Sr-La-Ag compound SrLa5Ag6 (Cmmm, No. 65), (010) facet, t_film = 8.0 Å / PBEsol / specific surface energy 0.9 J m⁻²
VWGe4 (vanadium tungsten germanide) (P4/mmm, No. 123) / r2SCAN / electronic DOS in a window of about ±0.2 eV centered on the Fermi energy 0.355 states/eV per atom
Na2HgSe2 (I4/mmm), neutral Hg-on-Se antisite, 25-atom cell / evGW0@r²SCAN / computed largest energy gap near the Fermi level 2.030 eV / computed ε(lowest unoccupied) − ε(highest occupied) 2.030 eV
Ba2Pt6SnGe (barium platinum tin germanide) (C2/m, No. 12), neutral Pt monovacancy (site 1 of 2), 30-atom supercell / r2SCAN / average outward displacement of the defect's nearest neighbors -0.006 Å / largest displacement magnitude among host-lattice atoms 0.169 Å
BAs, (110)-oriented film, approximately 12 Å thick / PBEsol / E_vac − E_VBM 5.1 eV
InAl5P6 (C222), neutral In-on-P antisite (next to 4 Al), 24-atom cell / LDA / net magnetic moment of the simulation cell (spin only) 0.000 μ_B / largest local spin magnetic moment μ_spin 0.000 μ_B
PbHgZn2Te4 (lead mercury zinc telluride) (Pmm2, No. 25), neutral native Pb interstitial, 32-atom supercell / HSE06 / largest displacement magnitude among host-lattice atoms 2.418 Å
K2NiCl4 (potassium nickel chloride) (I4/mmm, No. 139), (100) facet, t_film = 11.8 Å / HSE06 / E_vac − E_VBM 6.7 eV
Ba4AgGe (barium silver germanide) (C2/c, No. 15), neutral Ba monovacancy (site 1 of 2), 24-atom supercell / r2SCAN / electronic DOS in a window of about ±0.4 eV centered on the Fermi energy 0.834 states/eV per atom
Ir-In compound IrIn2 (Fm-3m, No. 225), (110) facet, t_film = 6.7 Å / HSE06 (remark: doubtful) / electronic DOS in a window of about ±0.2 eV centered on the Fermi energy 0.428 states/eV per atom
In4AlAsSb4(010) slab (Imm2, No. 44), t_film = 9.0 Å / r2SCAN / specific surface energy 0.5 J m⁻²
SnBiSe3 (tin bismuth selenide) (P2_1/m, No. 11) / PET-OMat-S (machine-learned potential) / bulk modulus K 25 GPa
Hf6CoGa2 (P-62m), Mo substituting for Hf (13-fold site), 16.7% Mo / PBEsol+DMFT / maximum long-time d-shell magnetic moment in the paramagnetic phase 0.243 μ_B / largest instantaneous d-shell moment m_inst 1.803 μ_B
CaPd2GaGe (calcium palladium gallium germanide) (P4/nmm, No. 129) / PET-OMAD-S (machine-learned potential) / bulk modulus K 91 GPa
beta′-Mg9Si5 / rVV10 / electronic DOS in a window of about ±0.4 eV centered on the Fermi energy 0.119 states/eV per atom
MgCoNi2C (magnesium cobalt nickel carbide) (P4/mmm, No. 123), neutral Co antisite on the Mg site, 30-site supercell, all Δμ = 0 relative to the elemental phases / PBEsol / defect formation energy 2.0 eV